First-principles data

## ordered Ta0.5Nb0.5P (space group Pc, monoclinic)
GGA-PBE results
ΔE_mix vs. I41md NbP and I41md TaP: -0.500 meV atom⁻¹